HfSi₃C₄ in P3m1
functional: PBE
remark: doubtful
mean electron mass: 0.83 m_e

scandium tantalate in I4̄m2
functional: AM05
mean electron mass: 0.46 m_e

Ca2HfZrO6 in P4/mmm
functional: revTPSS
mean electron mass: 0.50 m_e

Mg₃Ti₂O₇ in Cmc2₁, +2.4% equibiaxial strain in (001)
functional: PW91
mean electron mass: 2.61 m_e

Mg₅Zn₃S₄Se₄ in Cm
functional: revTPSS
mean electron mass: 0.20 m_e

In₂GaAl₄P₇ in Imm2
functional: LDA
remark: doubtful
mean electron mass: 0.38 m_e

Y₃AlN₄ in Cm
functional: optB88-vdW
mean electron mass: 0.31 m_e

Bi₃InS₃Se₃ in R3m, -2% equibiaxial strain in (001)
functional: PBE+D3(BJ)
remark: doubtful
mean electron mass: 0.17 m_e

Y₃Sc₂GaN₆ in P2/m
functional: PBEsol
remark: doubtful: the gap is so narrow that the bands may be inverted
mean electron mass: 0.20 m_e

t-hafnium oxide
functional: PBEsol
mean electron mass: 0.84 m_e

WMoO₆ in P4cc, +1% equibiaxial strain in (001)
functional: LDA
remark: doubtful: the result may have an error that comes from the set-up or the analysis
mean electron mass: 0.22 m_e

Rb₂LiLuCl₆ in R3̄m
functional: r2SCAN
mean electron mass: 1.07 m_e